{"formula": "Si: the Si(001) surface with 1 C, 1 O and 2 H added, and 1 Si removed, structure 1c7355", "xc": "PBEsol", "ΔE vs. initial structure [eV]": -3.98}
{"formula": "GaN: the GaN(10−10) surface with 1 O and 3 H added, structure 401238", "xc": "PBEsol", "ΔE vs. initial structure [eV]": -0.70}
{"formula": "Cu(111) slab with an additional 2 C and 3 O (model 795037)", "xc": "r2SCAN", "ΔE vs. initial structure [eV]": -0.97}
{"formula": "HfO2: monoclinic HfO2 with 4 O added, structure a5d235", "xc": "r2SCAN", "ΔE vs. initial structure [eV]": -0.53}
{"formula": "Ge: the Ge(001) surface with 3 O and 2 H added, structure a63769", "xc": "PBEsol", "ΔE vs. initial structure [eV]": -2.69}
{"formula": "In2O3: In2O3 with 1 N and 2 Sn added, and 2 In removed, in charge state +1, structure a585bc", "xc": "PBEsol", "ΔE vs. initial structure [eV]": 1.01}
{"formula": "TiN: the TiN(001) surface with 1 Al and 2 H added, structure ab9d4a", "xc": "PBEsol", "ΔE vs. initial structure [eV]": -1.07}
{"formula": "MoSe2: monolayer MoSe2 with 1 Mo, 1 Ti and 1 H added, structure db06d0", "xc": "PBEsol", "ΔE vs. initial structure [eV]": -0.81}
{"formula": "MgO defect configuration 209149 (atoms added: 2 B, 1 C and 1 O, atoms removed: 2 Mg, charge: +1)", "xc": "r2SCAN", "ΔE vs. initial structure [eV]": -3.68}
{"formula": "MoS2: monolayer MoS2 with 1 C and 1 H added, and 3 S removed, structure a380be", "xc": "PBEsol", "ΔE vs. initial structure [eV]": 0.87}
{"formula": "SiC: 4H-SiC with 3 N added and 1 C removed, structure 156669", "xc": "PBEsol", "ΔE vs. initial structure [eV]": -1.43}
{"formula": "SiO2: α-quartz with 1 F and 2 H added, in charge state −1, structure 5166e2", "xc": "PBEsol", "ΔE vs. initial structure [eV]": -1.83}